{"compound": "rock-salt MgO with 2 Be for Mg in 16 formula units", "system": "lowest arrangement found, stress-free, space group Cc, pseudocubic axes a ≤ b ≤ c", "method": "r2SCAN+rVV10", "remark": "not checked against measurements", "lattice parameter a [Å]": 4.154, "unit-cell dimension b [Å]": 4.166, "c-axis lattice constant [Å]": 4.191, "volume per f.u. [Å³]": 18.13, "maximum angular distortion of the unit cell from 90° [°]": 0.5}
{"compound": "a free-standing (111) film of 5 cation layers cut from monoclinic (P21/c) Hf0.5Zr0.5O2", "system": "Hf and Zr in alternate planes, with 4 × (O replaced by NH) on each face per 49 Å² cell", "method": "r2SCAN+rVV10", "remark": "not checked against measurements", "surface energy σ (mean of both faces, relative to the crystal and free NH3 and H2O at 0 K) [J/m2]": 3.07, "relative energy ΔE with the bulk m-phase (P21/c) and isolated NH3 and H2O at 0 K as reference states [meV per cation]": 938.3, "energy of reaction of the bare film with NH3 to release H2O, per O replaced by NH (exothermic if negative) [eV]": 1.090}
{"compound": "splitting of a free CoHF molecule into neutral CoH and F fragments", "method": "ωB97M-V//ωB97X-D3(BJ)", "remark": "not checked against measurements", "D_0 [eV]": 4.91}
{"compound": "a-In–Ga–Zn–O with cation ratio In:Ga:Zn = 1:1:4", "system": "Ga atom (bonded to 4 O; 2.84 Å from the defect) at interstitial H (charge -1; as a hydroxyl; nearest metals Ga at 2.4 Å, Zn at 2.5 Å, Zn at 2.6 Å, Ga at 2.8 Å and Ga at 3.0 Å)", "method": "r²SCAN", "remark": "such values missed their lab check; a learned potential made the glass; it may ionize in a larger cell; metals trap two of the electrons, and in HSE06 such forms are almost never as stable as charge +1", "⁷¹Ga quadrupole coupling constant (C_Q) [MHz]": -11.6, "electric-field-gradient (EFG) asymmetry η": 0.08}
{"compound": "zinc-blende GaP", "system": "phosphorus monovacancy (V_P), charge 0, spin 1/2, about Cs symmetry, nucleus: Ga with 3 P at 2.39 to 2.49 Å, 3.59 Å from the atom with the most spin", "method": "HSE06", "remark": "this charge is never the stable one; rough, as it's sensitive to the k-mesh; the isotropic part lacks core polarization", "isotropic hyperfine parameter a(⁶⁹Ga) [MHz]": 293, "axial hyperfine coupling constant b of ⁶⁹Ga (with A∥ = a + 2b) [MHz]": 14.7}
{"compound": "single B atom on a pristine freestanding hexagonal SiO2 bilayer", "method": "r2SCAN+rVV10", "zero-point correction to the barrier to pass through the sheet from where it lands [eV]": 0.00}
{"compound": "ZnGaInO4", "space_group": "P2/m", "system": "interstitial oxygen (O_i), Ga and Zn ordered in rows, charge +1, spin 1/2, about Cs symmetry, nucleus: In with 6 O at 2.09 to 2.27 Å, 2.99 Å from the atom with the most spin, mean of 2 alike", "method": "PBEsol on HSE06 geometries", "remark": "the state is in doubt; the isotropic part lacks core polarization", "A_iso(¹¹⁵In) [MHz]": -46.3, "axial hyperfine parameter b for indium-115 (with A∥ = a + 2b) [MHz]": 6.13}
{"compound": "gaseous BF3(thf)", "system": "name: trifluoro(tetrahydrofuran)boron", "method": "B2GP-PLYP-D3(BJ)//ωB97X-D3(BJ)", "remark": "not checked against measurements", "vertical ionization energy [eV]": 11.75, "adiabatic IP (cation fragments into a weakly bound complex) [eV]": 9.86}
{"compound": "bare Mo(110) surface", "system": "reaction C6H13* → C6H12 + H* at a full inhibitor layer of hexanethiol (bound by HexSH → C6H13* + S* + ½ H2; 2.6 per nm²), lateral cell area: 1.54 nm²", "method": "transition-state theory on rev-vdW-DF2//r2SCAN+rVV10", "remark": "r2SCAN+rVV10 missed its lab check on layers' densities and losses; the loss may only thin the layer", "log10 of the net rate per site in s⁻¹ at 150 °C, for this reaction in the absence of competing ones": 5.1, "log10 of the net rate per site in s⁻¹ at 250 °C, for this reaction in the absence of competing ones": 7.7, "log10 of the net rate per site in s⁻¹ at 350 °C, for this reaction in the absence of competing ones": 9.4, "log10 of the net rate per site in s⁻¹ at 450 °C, for this reaction in the absence of competing ones": 10.6}
{"compound": "reaction Ta(N(CH3)2)5(g) + 3 AlH3(N(CH3)3)(g) → Al3Ta(s) + 3 N(CH3)3(g) + 5 CH3NCH2(g) + 7 H2(g)", "method": "ωB97M-V with measured sublimation enthalpies and rev-vdW-DF2's formation energy of the solid", "remark": "this method missed its lab check", "heat of reaction at 298 K (ΔH) [eV]": 5.37}
{"compound": "ligand loss from Al(N(CH3)2)2* to give Al(N(CH3)2)* and N(CH3)2* on aluminum/cobalt-terminated CoAl(110)", "method": "rev-vdW-DF2", "remark": "this method missed its lab check", "reaction barrier measured from the adsorbed reactant [eV]": 0.61}
{"compound": "gaseous ZnCl2(C2H4)⁻", "system": "doublet, anion of: dichloro(ethylene)zinc", "method": "ωB97X-D3(BJ)", "Hirshfeld charge q(Zn) [e]": 0.37, "Hirshfeld (stockholder) charge of each Cl atom [e]": -0.48, "net charge on the bound ethylene molecule from Hirshfeld population analysis [e]": -0.41, "Hirshfeld spin population on the Zn atom": 0.12, "Hirshfeld ρs per Cl atom": 0.01, "Hirshfeld spin population on the ethylene ligand": 0.86}